* C14H14Cu2I2N4 (C2/c): r²SCAN+rVV10 C<sub>44</sub> 6.1 GPa, C<sub>55</sub> 7.2 GPa, C<sub>66</sub> 10.6 GPa, C<sub>15</sub> -2.5 GPa, C<sub>25</sub> -2.2 GPa, C<sub>35</sub> 4.3 GPa
* ScIn<sub>2</sub>VO<sub>6</sub> (R3): r²SCAN+U total magnetic moment per atom 0.0 μB/atom
* BaMo(BO<sub>3</sub>)<sub>2</sub> (P-1): r²SCAN+U unsigned quadrupole coupling constant (QCC) of Mo 6.44 MHz, Mo NQR frequency ν<sub>NQR</sub> (highest line) 1.87 MHz, principal EFG component V<sub>zz</sub> at the B site 2.69 ×10²¹ V/m², EFG asymmetry parameter η at the B site 0.14, unsigned quadrupole coupling constant (QCC) of B 2.64 MHz, B NQR frequency ν<sub>NQR</sub> (highest line) 1.32 MHz
* Ba<sub>2</sub>CaPt<sub>4</sub>In<sub>3</sub> (P-4m2): r²SCAN unsigned quadrupole coupling constant (QCC) of Ca 2.93 MHz, Ca NQR frequency ν<sub>NQR</sub> (highest line) 0.627 MHz